First-principles data

MgGa2SnN4 (No. 7) (temperature: 900, bands: hse06, carriers: electrons, doping: 19) was studied in AMSET without the carriers' screening of phonons (r²SCAN's bands fitted to HSE06's, with spin-orbit coupling), where its n-type carrier mobility at 900 K computed with AMSET equals 73 cm² V⁻¹ s⁻¹, its electron mobility μe at 900 K along the second-highest-mobility axis (AMSET) equals 73 cm² V⁻¹ s⁻¹, its relative contribution of polar optical phonons to electron scattering in the pure crystal at 900 K equals 94 %, its 1/τ_POP (electrons, pure crystal, 900 K) equals 101.2 per ps, its electron drift mobility μ computed using AMSET at a carrier density of 10¹⁹ cm⁻³ and 900 K equals 54 cm² V⁻¹ s⁻¹ and its electron conductivity σn at 900 K (10¹⁹ electrons/cm³, AMSET) equals 86 S/cm.

Within AMSET without the carriers' screening of phonons (r²SCAN's bands fitted to HSE06's, with spin-orbit coupling), RbZn4P3 (No. 123) is found to have an n-type carrier mobility at 900 K computed with AMSET of 22 cm² V⁻¹ s⁻¹, an AMSET-calculated power factor (PF) at 900 K, maximised over electron concentration of 5.6 μW/(cm K²), an AMSET thermopower at n = 10¹⁹ cm⁻³ and T = 900 K of -320 μV/K, a ZT at optimal n-type doping (T = 900 K, assumed κL) of 0.41, an electron mobility μe at 900 K along the second-highest-mobility axis (AMSET) of 33 cm² V⁻¹ s⁻¹ and a 1/τ_POP (electrons, pure crystal, 900 K) of 249.3 per ps.

Within AMSET without the carriers' screening of phonons (r²SCAN's bands fitted to HSE06's, with spin-orbit coupling), ZnAlAsSe (R3m) is found to have an n-type carrier mobility at 900 K computed with AMSET of 117 cm² V⁻¹ s⁻¹, an AMSET-calculated power factor (PF) at 900 K, maximised over electron concentration of 21.9 μW/(cm K²), an AMSET thermopower at n = 10¹⁹ cm⁻³ and T = 900 K of -238 μV/K, a ZT at optimal n-type doping (T = 900 K, assumed κL) of 0.55, an electron mobility μe at 900 K along the second-highest-mobility axis (AMSET) of 116 cm² V⁻¹ s⁻¹ and a 1/τ_POP (electrons, pure crystal, 900 K) of 76.6 per ps.

NaAgGa2O4 (P-3m1) (temperature: 900, bands: hse06, carriers: electrons, doping: 19) was studied in AMSET without the carriers' screening of phonons (r²SCAN's bands fitted to HSE06's, with spin-orbit coupling), where its n-type carrier mobility at 900 K computed with AMSET equals 10 cm² V⁻¹ s⁻¹, its electron mobility μe at 900 K along the second-highest-mobility axis (AMSET) equals 9 cm² V⁻¹ s⁻¹, its relative contribution of polar optical phonons to electron scattering in the pure crystal at 900 K equals 97 %, its 1/τ_POP (electrons, pure crystal, 900 K) equals 332.5 per ps, its electron drift mobility μ computed using AMSET at a carrier density of 10¹⁹ cm⁻³ and 900 K equals 9 cm² V⁻¹ s⁻¹ and its electron conductivity σn at 900 K (10¹⁹ electrons/cm³, AMSET) equals 14 S/cm.

Be2SnGeP4 (I-4) was studied in AMSET without the carriers' screening of phonons (r²SCAN's bands fitted to HSE06's, with spin-orbit coupling), where its n-type carrier mobility at 900 K computed with AMSET equals 58 cm² V⁻¹ s⁻¹, its AMSET-calculated power factor (PF) at 900 K, maximised over electron concentration equals 66.9 μW/(cm K²), its AMSET thermopower at n = 10¹⁹ cm⁻³ and T = 900 K equals -453 μV/K, its ZT at optimal n-type doping (T = 900 K, assumed κL) equals 1.67, its electron mobility μe at 900 K along the second-highest-mobility axis (AMSET) equals 75 cm² V⁻¹ s⁻¹ and its 1/τ_POP (electrons, pure crystal, 900 K) equals 51.3 per ps.

Mg3In2Se6 (R3) was studied in AMSET without the carriers' screening of phonons (r²SCAN's bands fitted to HSE06's, with spin-orbit coupling), where its n-type carrier mobility at 900 K computed with AMSET equals 34 cm² V⁻¹ s⁻¹, its AMSET-calculated power factor (PF) at 900 K, maximised over electron concentration equals 3.6 μW/(cm K²), its AMSET thermopower at n = 10¹⁹ cm⁻³ and T = 900 K equals -246 μV/K, its ZT at optimal n-type doping (T = 900 K, assumed κL) equals 0.27, its electron mobility μe at 900 K along the second-highest-mobility axis (AMSET) equals 37 cm² V⁻¹ s⁻¹ and its 1/τ_POP (electrons, pure crystal, 900 K) equals 207.6 per ps.

La2CdO4 (No. 227) was studied in AMSET without the carriers' screening of phonons (r²SCAN's bands fitted to HSE06's, with spin-orbit coupling), where its n-type carrier mobility at 900 K computed with AMSET equals 9 cm² V⁻¹ s⁻¹, its AMSET-calculated power factor (PF) at 900 K, maximised over electron concentration equals 2.3 μW/(cm K²), its AMSET thermopower at n = 10¹⁹ cm⁻³ and T = 900 K equals -295 μV/K, its ZT at optimal n-type doping (T = 900 K, assumed κL) equals 0.17, its electron mobility μe at 900 K along the second-highest-mobility axis (AMSET) equals 9 cm² V⁻¹ s⁻¹ and its 1/τ_POP (electrons, pure crystal, 900 K) equals 458.9 per ps.

NaInS2 (No. 166) was studied in AMSET without the carriers' screening of phonons (r²SCAN's bands fitted to HSE06's, with spin-orbit coupling), where its n-type carrier mobility at 900 K computed with AMSET equals 10 cm² V⁻¹ s⁻¹, its AMSET-calculated power factor (PF) at 900 K, maximised over electron concentration equals 10.1 μW/(cm K²), its AMSET thermopower at n = 10¹⁹ cm⁻³ and T = 900 K equals -422 μV/K, its ZT at optimal n-type doping (T = 900 K, assumed κL) equals 0.58, its electron mobility μe at 900 K along the second-highest-mobility axis (AMSET) equals 11 cm² V⁻¹ s⁻¹ and its 1/τ_POP (electrons, pure crystal, 900 K) equals 395.6 per ps.

Within AMSET without the carriers' screening of phonons (r²SCAN's bands fitted to HSE06's, with spin-orbit coupling), ZnBeGe2N4 (Pc) (temperature: 900, bands: hse06, carriers: electrons, doping: 19) is found to have an n-type carrier mobility at 900 K computed with AMSET of 44 cm² V⁻¹ s⁻¹, an electron mobility μe at 900 K along the second-highest-mobility axis (AMSET) of 42 cm² V⁻¹ s⁻¹, a relative contribution of polar optical phonons to electron scattering in the pure crystal at 900 K of 97 %, a 1/τ_POP (electrons, pure crystal, 900 K) of 123.8 per ps, an electron drift mobility μ computed using AMSET at a carrier density of 10¹⁹ cm⁻³ and 900 K of 33 cm² V⁻¹ s⁻¹ and an electron conductivity σn at 900 K (10¹⁹ electrons/cm³, AMSET) of 53 S/cm.

ordered Mg0.75Zn0.25S (No. 31) (temperature: 900, bands: hse06, carriers: electrons, doping: 19) was studied in AMSET without the carriers' screening of phonons (r²SCAN's bands fitted to HSE06's, with spin-orbit coupling), where its n-type carrier mobility at 900 K computed with AMSET equals 25 cm² V⁻¹ s⁻¹, its electron mobility μe at 900 K along the second-highest-mobility axis (AMSET) equals 25 cm² V⁻¹ s⁻¹, its relative contribution of polar optical phonons to electron scattering in the pure crystal at 900 K equals 94 %, its 1/τ_POP (electrons, pure crystal, 900 K) equals 232.8 per ps, its electron drift mobility μ computed using AMSET at a carrier density of 10¹⁹ cm⁻³ and 900 K equals 21 cm² V⁻¹ s⁻¹ and its electron conductivity σn at 900 K (10¹⁹ electrons/cm³, AMSET) equals 34 S/cm.

Within AMSET without the carriers' screening of phonons (r²SCAN's bands fitted to HSE06's, with spin-orbit coupling), CsPO3 (No. 14) is found to have an n-type carrier mobility at 900 K computed with AMSET of 4 cm² V⁻¹ s⁻¹, an AMSET-calculated power factor (PF) at 900 K, maximised over electron concentration of 1.4 μW/(cm K²), an AMSET thermopower at n = 10¹⁹ cm⁻³ and T = 900 K of -337 μV/K, a ZT at optimal n-type doping (T = 900 K, assumed κL) of 0.12, an electron mobility μe at 900 K along the second-highest-mobility axis (AMSET) of 4 cm² V⁻¹ s⁻¹ and a 1/τ_POP (electrons, pure crystal, 900 K) of 887.8 per ps.

Within AMSET, without screening, in r²SCAN with spin-orbit coupling, double perovskite La2MgPtO6 (temperature: 900, carriers: electrons, doping: 19) is found to have an n-type carrier mobility at 900 K computed with AMSET of 0.0 cm² V⁻¹ s⁻¹, an AMSET thermopower at n = 10¹⁹ cm⁻³ and T = 900 K of -573 μV/K and an AMSET-calculated power factor (PF) at 900 K, maximised over electron concentration of 2.1 μW/(cm K²).

Within AMSET without the carriers' screening of phonons (r²SCAN's bands fitted to HSE06's, with spin-orbit coupling), Ca5Bi6O8Cl12 (No. 71) is found to have an n-type carrier mobility at 900 K computed with AMSET of 1 cm² V⁻¹ s⁻¹, an AMSET-calculated power factor (PF) at 900 K, maximised over electron concentration of 1.4 μW/(cm K²), an AMSET thermopower at n = 10¹⁹ cm⁻³ and T = 900 K of -458 μV/K, a ZT at optimal n-type doping (T = 900 K, assumed κL) of 0.12, an electron mobility μe at 900 K along the second-highest-mobility axis (AMSET) of 1 cm² V⁻¹ s⁻¹ and a 1/τ_POP (electrons, pure crystal, 900 K) of 1462.8 per ps.

Within AMSET without the carriers' screening of phonons (r²SCAN's bands fitted to HSE06's, with spin-orbit coupling), In5P3S3 (No. 25) is found to have an n-type carrier mobility at 900 K computed with AMSET of 58 cm² V⁻¹ s⁻¹, an AMSET-calculated power factor (PF) at 900 K, maximised over electron concentration of 4.2 μW/(cm K²), an AMSET thermopower at n = 10¹⁹ cm⁻³ and T = 900 K of -218 μV/K, a ZT at optimal n-type doping (T = 900 K, assumed κL) of 0.31, an electron mobility μe at 900 K along the second-highest-mobility axis (AMSET) of 58 cm² V⁻¹ s⁻¹ and a 1/τ_POP (electrons, pure crystal, 900 K) of 146.5 per ps.

Within AMSET without the carriers' screening of phonons (r²SCAN's bands fitted to HSE06's, with spin-orbit coupling), Rb2HgSnSe4 (No. 121) is found to have an n-type carrier mobility at 900 K computed with AMSET of 10 cm² V⁻¹ s⁻¹, an AMSET-calculated power factor (PF) at 900 K, maximised over electron concentration of 7.4 μW/(cm K²), an AMSET thermopower at n = 10¹⁹ cm⁻³ and T = 900 K of -413 μV/K, a ZT at optimal n-type doping (T = 900 K, assumed κL) of 0.53, an electron mobility μe at 900 K along the second-highest-mobility axis (AMSET) of 7 cm² V⁻¹ s⁻¹ and a 1/τ_POP (electrons, pure crystal, 900 K) of 362.2 per ps.

Within AMSET without the carriers' screening of phonons (r²SCAN's bands fitted to HSE06's, with spin-orbit coupling), Cs2Sn2O3 (No. 62) is found to have an n-type carrier mobility at 900 K computed with AMSET of 1 cm² V⁻¹ s⁻¹, an AMSET-calculated power factor (PF) at 900 K, maximised over electron concentration of 2.4 μW/(cm K²), an AMSET thermopower at n = 10¹⁹ cm⁻³ and T = 900 K of -570 μV/K, a ZT at optimal n-type doping (T = 900 K, assumed κL) of 0.21, an electron mobility μe at 900 K along the second-highest-mobility axis (AMSET) of 0.0 cm² V⁻¹ s⁻¹ and a 1/τ_POP (electrons, pure crystal, 900 K) of 1195.5 per ps.

Within AMSET without the carriers' screening of phonons (r²SCAN's bands fitted to HSE06's, with spin-orbit coupling), xenotime-type LuAsO4 is found to have an n-type carrier mobility at 900 K computed with AMSET of 7 cm² V⁻¹ s⁻¹, an AMSET-calculated power factor (PF) at 900 K, maximised over electron concentration of 2.1 μW/(cm K²), an AMSET thermopower at n = 10¹⁹ cm⁻³ and T = 900 K of -316 μV/K, a ZT at optimal n-type doping (T = 900 K, assumed κL) of 0.16, an electron mobility μe at 900 K along the second-highest-mobility axis (AMSET) of 7 cm² V⁻¹ s⁻¹ and a 1/τ_POP (electrons, pure crystal, 900 K) of 523.3 per ps.